Simulation summary

interstitial O near the interface of orthorhombic Hf0.5Zr0.5O2(100) on amorphous SiO2 (3.0 Å into the orthorhombic Hf0.5Zr0.5O2 from interface 2, bonded to 1 Hf + 2 Zr at charge +1, bonded to 1 Hf + 2 Zr at charge -2, Fermi level at the VBM of orthorhombic Hf0.5Zr0.5O2, against O2 molecules) was studied in HSE06 (remark: one site in one model; includes a wider rearrangement of the stack; the defect moves or rebonds away from this site; its depth differs with its charge; not checked against measurements), where its formation energy (q = +1) equals -0.14 eV.
Within r2SCAN+rVV10//rev-vdW-DF2, N adsorbed on the Al/Co-terminated (110) surface of CoAl with 3.3 preadsorbed I atoms per nm² (periodic surface cell of 0.91 square nanometres) (remark: the same calculation in rev-vdW-DF2 missed its lab check on clean surfaces; the slab's lower magnetic state isn't used) is found to have a formation energy relative to NH3(g) and H2(g) of 0.15 eV and an adsorption energy penalty vs. the clean surface (positive = weaker binding) of 0.13 eV.
amorphous InGaZnO4 with one O atom replaced by F (averaged over sites, EF = CBM, ½F2 and ½O2 references) was studied in DD-PBE0 (remark: a learned potential made the glass; not checked against measurements; some sites trap no further electrons), where its defect formation energy, q = +1 equals -0.48 eV.
H at an interstitial site near the interface between the WSe2 monolayer and its amorphous HfO2 overlayer (0.3 Å into the monolayer WSe2 from interface 2, bonded to 1 O at charge +1, bonded to 1 Se at charge -1, Fermi level at the VBM of monolayer WSe2, against H2 molecules) was studied in r2SCAN+rVV10 (remark: one site in one model; includes a wider rearrangement of the stack; the defect moves or rebonds away from this site; its depth differs with its charge; not checked against measurements), where its formation energy (q = +1) equals -1.34 eV.
Within HSE06 (relaxed in HSE06), amorphous In-Ga-O (In:Ga = 3:1) containing one interstitial O2 molecule (void-adjacent site where it sits as triplet O2 in charge state 0, neither O bonded to a metal, EF at the CBM, relative to O2 gas) (remark: a learned potential made the glass; not checked against measurements, and a related check on crystals missed; without dispersion; one site in one model) is found to have a defect formation energy, q = 0 of 1.62 eV, a defect formation energy, q = -1 of 1.17 eV and a defect formation energy, q = -2 of 0.95 eV.
Within HISS, a silicon vacancy near the interface of SiO2 with the (001) surface of relaxed Si0.25Ge0.75 (1.0 Å into the Si0.25Ge0.75 from interface 1, at a site bonded to 1 Ge + 1 O + 2 Si, Fermi level at the VBM of Si0.25Ge0.75, against Si) (remark: one site in one model; includes a wider rearrangement of the stack; not converged with the cell's size; not checked against measurements) is found to have a formation energy (q = -2) of 4.12 eV.
oxygen interstitial near the heterointerface of an amorphous HfO2 film on amorphous InGa3Zn2O8 (2.5 Å into the amorphous HfO2 from interface 1, bonded to 2 Hf + 1 O at charge +2, bonded to 3 Hf + 1 Zn at charge -2, Fermi level at the VBM of amorphous InGa3Zn2O8, against O2 molecules) was studied in r²SCAN (remark: one site in one model; its depth differs with its charge; not checked against measurements), where its formation energy (q = +2) equals 0.05 eV.
Within r²SCAN, a single arsenic vacancy near the interface of fully strained Al0.25Ga0.75As on (001)-oriented GaAs (5.0 Å into the Al0.25Ga0.75As from interface 1, at a site bonded to 1 Al + 3 Ga, Fermi level at the VBM of GaAs, against grey As) (remark: one site in one model; includes a wider rearrangement of the stack; not converged with the cell's size; not checked against measurements) is found to have a formation energy (q = -2) of 5.12 eV.